DFT results

otherwise H-saturated Si(110) surface, band of the umbrella of SiH3 bonded to Si (one mode per cell) at the reacting site after the step Si2H6(g) → Si2H5* + H* (at two bonded surface atoms (bare Si and bare Si)), slab model with a cell area of 1.3 nm² by DFT-PBEsol (remark: not checked against measurements; the product may have lower forms) => IR intensity per cell with the field normal to the surface 29 km/mol